DFT results

Q: What does HSE06 give for Cu<sub>2</sub>TiO<sub>3</sub> (Fd-3m)?
A: The theoretical direct gap E<sub>g</sub>^dir is 1.10 eV, the crystal density is 4.83 g cm⁻³ and the signed distance to the hull of all other phases (positive above) is 169 meV/atom.

Task: estimate the r2SCAN result for Sc<sub>5</sub>Pd<sub>4</sub>Pt<sub>5</sub>ZnSn<sub>4</sub> (R3m).
Answer: formation energy -1.0 eV per atom

Task: estimate the r2SCAN result for CsRu<sub>3</sub>O<sub>6</sub> (P2<sub>1</sub>/m) (remark: the magnetic order is undecided).
Answer: largest site-resolved magnetic moment 1.04 μ_B, μ<sub>0M</sub> 0.00 T, Fermi-level spin polarization magnitude 0.00 % and magnetic energy difference ΔE = E<sub>other</sub> − E<sub>FM</sub> (lowest-energy other order) -2 meV per magnetic atom

Task: estimate the r2SCAN result for CoIrPd<sub>8</sub> (Cmmm).
Answer: magnetic moment 0.5 Bohr magnetons per atom

Task: estimate the r2SCAN+rVV10 result for Mg4W3Mo2N10H2 (P63/mmc).
Answer: signed distance to the hull of all other phases (positive above) 0 meV/atom and cohesive energy per atom 5.63 eV per atom

Q: What does r2SCAN give for BaLu<sub>2</sub>Hf<sub>4</sub>S<sub>12</sub> (C2/m)?
A: The electronic contribution to the dielectric constant from r2SCAN is 5.94.

Task: estimate the r2SCAN result for HeAl<sub>16</sub> (Im-3m).
Answer: crystal density 2.70 g cm⁻³, cohesive energy per atom 3.16 eV per atom and DOS at the Fermi level 0.371 per eV per atom

Q: What does r2SCAN give for MgNiPt5Au3 (Pmm2) (remark: the magnetic order is undecided)?
A: The largest site-resolved magnetic moment is 1.13 μ_B, the μ<sub>0M</sub> is 0.00 T, the Fermi-level spin polarization magnitude is 0.00 % and the magnetic energy difference ΔE = E<sub>other</sub> − E<sub>FM</sub> (lowest-energy other order) is -2 meV per magnetic atom.

Task: estimate the r2SCAN result for the (112) face of Y<sub>2</sub>Ni<sub>2</sub>Sn (Immm).
Answer: r2SCAN-calculated energy of nondissociative adsorption of CH<sub>4</sub> -0.22 eV

Q: What does r2SCAN give for IrCu (R-3m)?
A: The crystal density is 16.22 g cm⁻³, the signed distance to the hull of all other phases (positive above) is 67 meV/atom, the cohesive energy per atom is 5.42 eV per atom and the DOS at the Fermi level is 0.74 per eV per atom.

Task: estimate the PBEsol result for the (210) face of HfZn (Pm-3m).
Answer: E<sub>vac</sub> − E<sub>F</sub> 4.1 eV

Task: estimate the PBEsol result for KPd<sub>4</sub>CdB<sub>2</sub> (I-42m).
Answer: crystal density 6.45 g cm⁻³, signed distance to the hull of all other phases (positive above) 228 meV/atom and DOS at the Fermi level 0.44 per eV per atom

Q: What does HSE06 give for KB<sub>3</sub>SeO<sub>7</sub> (P2<sub>1</sub>/c)?
A: The theoretical energy band gap is 6.2 eV.

Q: What does r2SCAN give for FeRuP (P-62m)?
A: The crystal density is 8.85 g cm⁻³, the signed distance to the hull of all other phases (positive above) is 21 meV/atom, the cohesive energy per atom is 5.19 eV per atom and the DOS at the Fermi level is 0.60 per eV per atom.

Task: estimate the HSE06 result for Li<sub>2</sub>MgO<sub>2</sub> (Ibca).
Answer: theoretical energy band gap 5.6 eV

Task: estimate the HSE06 result for Bi<sub>2</sub>WO<sub>6</sub> (P321).
Answer: theoretical energy band gap 3.0 eV